First-principles data

When the neutral point defect Cᵢ in Mo₂CuAl₉ [No. 149] (36-atom supercell) is calculated with EV93, the DOS within ~0.4 eV of E_F is 0.355 states/eV per atom.
We ran LDA on the neutral point defect V(O) in Zr₅Ge₃O [No. 193] (36-atom supercell) and found that its DOS within ~0.4 eV of E_F is 0.465 states/eV per atom.
When Ca₂Ir₂GaSi [No. 99] is calculated with LDA, the DOS within ~0.4 eV of E_F is 0.433 states/eV per atom.
When the point defect N(Te) (12-fold site) in keithconnite (Pd₂₀Te₇) (1 in every 7 substituted) is calculated with r2SCAN, the DOS within ~0.4 eV of E_F is 0.512 states/eV per atom.
When the point defect Nb(Hf) in CaY₂HfP₄ [No. 10] (1 in every 4 substituted) is calculated with r2SCAN, the DOS within ~0.4 eV of E_F is 0.163 states/eV per atom.
When Y₃Sc₃RhPb₂ [No. 189] is calculated with r²SCAN+rVV10 (remark: doubtful: the average over energy may be far from the value at the Fermi level itself, and can even change the other way), the DOS within ~0.4 eV of E_F is 1.010 states/eV per atom.
When the point defect Ge(Si) (site 1 of 2) in MgRh₂Zn₃Si₂ [No. 156] (1 in every 8 substituted) is calculated with BEEF-vdW, the DOS within ~0.4 eV of E_F is 0.225 states/eV per atom.
We ran PBEsol on the neutral point defect Au(Pt) (site 2 of 3) in Mg₂Pt₅Au [No. 55] (32-atom supercell) and found that its DOS within ~0.4 eV of E_F is 0.707 states/eV per atom.
When MgIr₄Zn₂Ga [No. 123] is calculated with HSE06, the DOS within ~0.4 eV of E_F is 0.284 states/eV per atom.
When a neutral In-on-Zn antisite (4-fold site) in MgLa2Zn3In4 [P-4m2] (30-atom cell) is calculated with r2SCAN, the DOS within ~0.4 eV of E_F is 0.306 states/eV per atom.
We ran r2SCAN on Ni substituting for Cu in Sc2Cu2In [P4/mbm] (1 in 12) and found that its DOS within ~0.4 eV of E_F is 0.629 states/eV per atom.
We ran r2SCAN on a neutral C-on-Si antisite (next to 1 Ge and 3 Si) in GeSi4C [Imm2] (30-atom cell) and found that its DOS within ~0.4 eV of E_F is 0.021 states/eV per atom.